Calculated properties

With PBEsol+DMFT, we obtain for orthorhombic FePtCu [Imm2] a largest persistent d-electron local moment in the paramagnet of 2.651 μ_B and an instantaneous d-shell moment (maximum over sites) of 2.839 μ_B.
Calculations on V(Ni)⁰ in hexagonal Hf₅NiSb₃ [P6₃/mcm] (simulation box of 36 atoms) with PBEsol+DMFT yield a largest persistent d-electron local moment in the paramagnet of 0.044 μ_B and an instantaneous d-shell moment (maximum over sites) of 1.055 μ_B.
With PBEsol+DMFT, we obtain for rhombohedral ScInGaCrO₆ [R3] a largest persistent d-electron local moment in the paramagnet of 2.933 μ_B and an instantaneous d-shell moment (maximum over sites) of 3.064 μ_B.
Calculations on Sn(Al) in cubic WFe₄Al [F-43m] (1-in-4 replacement) with PBEsol+DMFT yield a largest persistent d-electron local moment in the paramagnet of 0.968 μ_B and an instantaneous d-shell moment (maximum over sites) of 2.015 μ_B.
With PBEsol+DMFT, we obtain for the (110) surface of V2IrTe6 [C2/m] (7.7 Å film) a largest persistent d-electron local moment in the paramagnet of 1.968 μ_B and an instantaneous d-shell moment (maximum over sites) of 2.561 μ_B.
Calculations on Sn(Si) in trigonal Sc₃MnAl₃Si₂ [P31m] (1-in-6 replacement) with PBEsol+DMFT (remark: not the ground state) yield a largest persistent d-electron local moment in the paramagnet of 2.001 μ_B and an instantaneous d-shell moment (maximum over sites) of 2.607 μ_B.
Calculations on a neutral Ge vacancy (site 3 of 4) in Y3Mn2Ge7 [P2/m] (24-atom cell) with PBEsol+DMFT yield a largest persistent d-electron local moment in the paramagnet of 1.562 μ_B and an instantaneous d-shell moment (maximum over sites) of 2.472 μ_B.
With PBEsol+DMFT, we obtain for a (10-10)-oriented hexagonal Mn₅Co surface [P-62m] (film 7.4 angstroms in thickness) a largest persistent d-electron local moment in the paramagnet of 3.466 μ_B and an instantaneous d-shell moment (maximum over sites) of 3.639 μ_B.
With PBEsol+DMFT, we obtain for PtNi4 [I4/m] a largest persistent d-electron local moment in the paramagnet of 0.330 μ_B, an instantaneous d-shell moment (maximum over sites) of 1.052 μ_B and a m*/m_band of 2.072.
Calculations on a neutral Ga-on-Cr antisite (site 1 of 2) in Cr4AuGaC2 [P-6m2] (32-atom cell) with PBEsol+DMFT yield a largest persistent d-electron local moment in the paramagnet of 0.864 μ_B and an instantaneous d-shell moment (maximum over sites) of 2.139 μ_B.
Calculations on a (111)-oriented film of Mn₃Rh (t ≈ 8 Å, outermost Mn atoms replaced with Ir) with PBEsol+DMFT yield a largest persistent d-electron local moment in the paramagnet of 1.021 μ_B, an instantaneous d-shell moment (maximum over sites) of 2.294 μ_B and a m*/m_band of 1.682.
Calculations on a (100)-oriented tetragonal LaCoNiP₂ surface [I-4m2] (film 7.6 angstroms in thickness) with PBEsol+DMFT yield a largest persistent d-electron local moment in the paramagnet of 0.304 μ_B, an instantaneous d-shell moment (maximum over sites) of 1.420 μ_B and a m*/m_band of 1.282.
Calculations on NbPd3Au5 [Imm2] with PBEsol+DMFT yield a largest persistent d-electron local moment in the paramagnet of 0.451 μ_B, an instantaneous d-shell moment (maximum over sites) of 1.819 μ_B and a m*/m_band of 1.165.
With PBEsol+DMFT, we obtain for O(N) in tetragonal CaCo₂B₂N [I4/mmm] (1-in-5 replacement) a largest persistent d-electron local moment in the paramagnet of 0.296 μ_B and an instantaneous d-shell moment (maximum over sites) of 1.431 μ_B.
With PBEsol+DMFT, we obtain for trigonal TiCuAl₃ [P3m1] a largest persistent d-electron local moment in the paramagnet of 0.266 μ_B, an instantaneous d-shell moment (maximum over sites) of 1.705 μ_B and a m*/m_band of 1.167.
Calculations on Ba2Ti2O5 [P4/mmm] with PBEsol+DMFT yield a largest persistent d-electron local moment in the paramagnet of 0.230 μ_B and an instantaneous d-shell moment (maximum over sites) of 1.312 μ_B.
With PBEsol+DMFT, we obtain for W4RuIr3 [Fmm2] a largest persistent d-electron local moment in the paramagnet of 0.066 μ_B, an instantaneous d-shell moment (maximum over sites) of 1.520 μ_B and a m*/m_band of 1.022.
Calculations on rhombohedral Sc₂MnMoO₆ [R3] with PBEsol+DMFT yield a largest persistent d-electron local moment in the paramagnet of 4.771 μ_B and an instantaneous d-shell moment (maximum over sites) of 4.795 μ_B.
Calculations on a (10-10)-oriented hexagonal TaMnGe surface [P-62m] (film 5.6 angstroms in thickness) with PBEsol+DMFT yield a largest persistent d-electron local moment in the paramagnet of 2.412 μ_B and an instantaneous d-shell moment (maximum over sites) of 2.927 μ_B.
Calculations on hexagonal FeCo₉ [P-6m2] with PBEsol+DMFT yield a largest persistent d-electron local moment in the paramagnet of 1.241 μ_B and an instantaneous d-shell moment (maximum over sites) of 2.166 μ_B.
With PBEsol+DMFT, we obtain for V(O)⁰ (next to 1 Te) in rhombohedral Ba₂La₂NiTe₂O₁₂ [R-3] (simulation box of 38 atoms) a largest persistent d-electron local moment in the paramagnet of 1.864 μ_B and an instantaneous d-shell moment (maximum over sites) of 1.904 μ_B.
With PBEsol+DMFT, we obtain for Y(Nb) in trigonal NbWV₂S₈ [P3m1] (1-in-4 replacement) a largest persistent d-electron local moment in the paramagnet of 0.541 μ_B and an instantaneous d-shell moment (maximum over sites) of 1.829 μ_B.
With PBEsol+DMFT, we obtain for monoclinic LiSr₂Fe₂N₃ [C2/c] a largest persistent d-electron local moment in the paramagnet of 2.166 μ_B and an instantaneous d-shell moment (maximum over sites) of 2.534 μ_B.
With PBEsol+DMFT, we obtain for Sc4Co3Zn [P4/mmm] a largest persistent d-electron local moment in the paramagnet of 0.276 μ_B and an instantaneous d-shell moment (maximum over sites) of 1.452 μ_B.